Computed values

compound & symmetry & functional & remark & result \\
\hline
tetragonal CsKCaH$_{4}$ & I4mm, tetragonal & r2SCAN & - & hole mass (harmonic mean over directions) 1.308 m_e; shear modulus (Hill average) 11.38 GPa; Young's modulus (Hill average) 28.00 GPa; elastic constant C11 40.32 GPa; elastic constant C12 8.31 GPa \\
monoclinic Sn$_{2}$PbGeSe$_{2}$Te$_{2}$ & Pm, monoclinic & r2SCAN & - & hole mass (harmonic mean over directions) 0.377 m_e \\
Rb2TeBr4 & I4/mmm & LDA & doubtful & hole mass (harmonic mean over directions) 3.581 m_e \\
trigonal K$_{3}$LuNb$_{2}$O$_{8}$ & P-3m1, trigonal & PBEsol & doubtful & hole mass (harmonic mean over directions) 4.292 m_e \\
Mg2GeSe4 & I-42m & LDA & doubtful & hole mass (harmonic mean over directions) 1.156 m_e \\
orthorhombic Zn$_{4}$SSe$_{2}$Te & Pmm2, orthorhombic & optB86b-vdW & - & hole mass (harmonic mean over directions) 0.237 m_e \\
Mg4HgZnO6 & C2/m & PBEsol & doubtful & hole mass (harmonic mean over directions) 1.906 m_e \\
trigonal Sn$_{2}$SiS$_{3}$Se$_{3}$ & P3m1, trigonal & rVV10 & - & hole mass (harmonic mean over directions) 0.630 m_e; shear modulus (Hill average) 17.87 GPa; Young's modulus (Hill average) 46.02 GPa; elastic constant C11 106.5 GPa; elastic constant C12 38.15 GPa \\
CaSnS2 & P4/mmm & HLE16 & - & hole mass (harmonic mean over directions) 0.097 m_e \\
rhombohedral Sr$_{4}$As$_{2}$BrI & R-3m, rhombohedral & PBEsol & - & hole mass (harmonic mean over directions) 0.557 m_e; shear modulus (Hill average) 18.35 GPa; Young's modulus (Hill average) 45.71 GPa; elastic constant C11 60.66 GPa; elastic constant C12 18.01 GPa \\
tetragonal MgSnN$_{2}$ & I-42d, tetragonal & PBEsol+D3(BJ) & - & hole mass (harmonic mean over directions) 0.348 m_e \\
rhombohedral Sn$_{3}$CdSSe$_{3}$ & R3m, rhombohedral & MS1 & doubtful: the gap is so narrow that the bands may be inverted & hole mass (harmonic mean over directions) 0.299 m_e \\
monoclinic AgSr$_{2}$Br$_{5}$ & C2/c, monoclinic & LDA & doubtful & hole mass (harmonic mean over directions) 0.906 m_e \\
AgAlSTe & I212121 & r2SCAN & - & hole mass (harmonic mean over directions) 0.538 m_e \\
orthorhombic LaYBi$_{2}$O$_{4}$Se$_{2}$ & Amm2, orthorhombic & LDA & - & hole mass (harmonic mean over directions) 0.699 m_e \\
monoclinic BaGaTaO$_{5}$ & C2/c, monoclinic & vdW-DF-cx & - & hole mass (harmonic mean over directions) 2.664 m_e \\
rhombohedral MgHgZn$_{3}$Se$_{5}$ & R3m, rhombohedral & PBEsol+D3 & - & hole mass (harmonic mean over directions) 0.214 m_e \\
monoclinic NaLiK$_{2}$S$_{2}$ & C2, monoclinic & MS-PBEl & - & hole mass (harmonic mean over directions) 1.184 m_e \\
orthorhombic Cs$_{2}$Ag$_{2}$HfSe$_{4}$ & C222, orthorhombic & PBEsol & doubtful & hole mass (harmonic mean over directions) 0.780 m_e \\
tetragonal LiLaS$_{2}$ & I4$_{1}$/amd, tetragonal & TPSS & - & hole mass (harmonic mean over directions) 0.923 m_e \\
orthorhombic MgSn$_{3}$O$_{4}$ & Pmm2, orthorhombic & r2SCAN & - & hole mass (harmonic mean over directions) 0.585 m_e \\
monoclinic Mg$_{2}$Zn$_{2}$HfSnO$_{8}$ & C2/m, monoclinic & PBEsol & doubtful & hole mass (harmonic mean over directions) 1.060 m_e \\
KBeN & Cmce & PBEsol & doubtful & hole mass (harmonic mean over directions) 1.164 m_e \\
YNbO4 & P2/c & PBEsol & - & hole mass (harmonic mean over directions) 1.721 m_e; shear modulus (Hill average) 69.53 GPa; Young's modulus (Hill average) 182.3 GPa; highest zone-centre vibration of the computed cell 792.9 cm⁻¹; Poisson's ratio (Hill average) 0.311; longitudinal speed of sound in a polycrystal 6.695 km/s \\
Ti2Rh2SbAs & P-4m2 & PBEsol & - & hole mass (harmonic mean over directions) 0.636 m_e; shear modulus (Hill average) 60.31 GPa; Young's modulus (Hill average) 161.1 GPa; elastic constant C11 249.0 GPa; elastic constant C12 109.9 GPa \\
triclinic Zn$_{3}$CdAl$_{2}$P$_{2}$N$_{8}$ & P1, triclinic & PBEsol & - & hole mass (harmonic mean over directions) 1.108 m_e; shear modulus (Hill average) 94.99 GPa; Young's modulus (Hill average) 244.0 GPa; Poisson's ratio (Hill average) 0.284; longitudinal speed of sound in a polycrystal 7.807 km/s \\
tetragonal GaAl$_{4}$As$_{4}$Bi & I-4m2, tetragonal & PBEsol & doubtful & hole mass (harmonic mean over directions) 0.308 m_e \\
tetragonal In$_{5}$P$_{2}$As$_{3}$ & I-4m2, tetragonal & r²SCAN-L & doubtful: the gap is so narrow that the bands may be inverted & hole mass (harmonic mean over directions) 0.060 m_e \\
rhombohedral NaICl$_{2}$ & R-3m, rhombohedral & r2SCAN & - & hole mass (harmonic mean over directions) 1.745 m_e \\
trigonal BaAg$_{2}$SeTe & P3m1, trigonal & r2SCAN & - & hole mass (harmonic mean over directions) 0.299 m_e \\
NaSr2O6I & R-3 & PBEsol+D3(BJ) & doubtful & hole mass (harmonic mean over directions) 2.437 m_e \\
rhombohedral In$_{2}$Al$_{2}$P$_{3}$Sb & R3m, rhombohedral & r²SCAN+rVV10 & - & hole mass (harmonic mean over directions) 0.254 m_e \\